LAK with a full core hole on r2SCAN geometries predicts that an O atom (neighbours Ga at 1.86 Å (which has 4 O), Zn at 1.93 Å (4 O), In at 2.28 Å (5 O), In at 2.63 Å (4 O); 2.73 Å from the defect) at an O vacancy (charge 0; the missing O was bonded to 2 In and 2 Zn; nearest metals In at 1.8 Å, In at 2.2 Å, Zn at 2.4 Å, Zn at 3.0 Å and Zn at 3.4 Å) in amorphous In-Ga-Zn-O (In:Ga:Zn = 1:1:4) (remark: such values missed their lab check; a learned potential made the glass; it may ionize in a larger cell) has a shift of the onset of the O K-edge absorption (relative to the same atom without the defect) of -0.71 eV and a shift of the centroid of the O K-edge absorption (relative to the same atom without the defect) of -0.47 eV.
r2SCAN with a full core hole predicts that a hydroxyl's O at interstitial H (charge +1) in amorphous In-Ga-Zn-O (In:Ga:Zn = 5:1:6) (remark: such values missed their lab check; a learned potential made the glass; some sites include a lasting rearrangement of the glass) has a shift of the onset of the O K-edge absorption (relative to the same atom without the defect, mean over 16 sites) of 1.90 eV, a shift of the onset of the O K-edge absorption (relative to the same atom without the defect, lowest of 16 sites) of 1.32 eV, a shift of the onset of the O K-edge absorption (relative to the same atom without the defect, highest of 16 sites) of 2.51 eV, a scatter (1σ) of the shift of the onset of the O K-edge absorption (over 16 sites) of 0.27 eV, a shift of the onset of the O K-edge absorption (relative to the same atom without the defect, mean over the 8 sites where it's bonded to 2 In and 1 Zn) of 1.92 eV and a shift of the onset of the O K-edge absorption (relative to the same atom without the defect, mean over the 5 sites where it's bonded to 1 In and 2 Zn) of 1.75 eV.
LAK with a full core hole on r2SCAN geometries predicts that an O atom (of a hydroxyl; neighbours Ga at 1.84 Å (which has 4 O), In at 2.17 Å (6 O); H at 0.997 Å; 1.0 Å from the defect) at interstitial H (charge +1; as a hydroxyl; nearest metals Zn at 2.4 Å, Ga at 2.4 Å, In at 2.7 Å, Zn at 3.1 Å and In at 3.1 Å) in amorphous In-Ga-Zn oxide (In:Ga:Zn = 1:3:2) (remark: such values missed their lab check; a learned potential made the glass) has a shift of the onset of the O K-edge absorption (relative to the same atom without the defect) of 1.83 eV and a shift of the centroid of the O K-edge absorption (relative to the same atom without the defect) of 1.09 eV.
r2SCAN with half a core hole gives an O atom (neighbours Ga at 1.84 Å (which has 4 O), Zn at 1.89 Å (3 O), In at 2.06 Å (5 O); 2.56 Å from the defect) at an O vacancy (charge +2; the missing O was bonded to 1 In and 3 Zn; nearest metals Zn at 2.2 Å, In at 2.4 Å, Zn at 2.8 Å, Ga at 3.0 Å and Zn at 3.0 Å) in amorphous In-Ga-Zn oxide (In:Ga:Zn = 1:3:6) (remark: such values missed their lab check; a learned potential made the glass) a shift of the onset of the O K-edge absorption (relative to the same atom without the defect) of 0.24 eV and a shift of the centroid of the O K-edge absorption (relative to the same atom without the defect) of -0.24 eV.